{"compound": "amorphous InGaZnO₄ quenched at 3 K/ps", "system": "O atom (neighbours Ga at 2.00 Å (which has 5 O), Zn at 2.10 Å (4 O), In at 2.14 Å (5 O), In at 2.43 Å (6 O); 1.91 Å from the defect) at an O vacancy (charge +2; the missing O was bonded to 2 In and 2 Ga; nearest metals Ga at 2.0 Å, Ga at 2.3 Å, In at 2.5 Å, In at 2.5 Å and Ga at 3.0 Å)", "method": "r2SCAN meta-GGA", "remark": "not checked against measurements; a learned potential made the glass; without the cell's charged background, about 0.2 eV higher per unit of positive charge; with the core hole its sign may differ", "initial-state O 1s binding-energy shift (relative to its element's mean in the defect-free film) [eV]": 0.55, "initial-state O 1s binding-energy shift (relative to the same atom without the defect) [eV]": 0.71}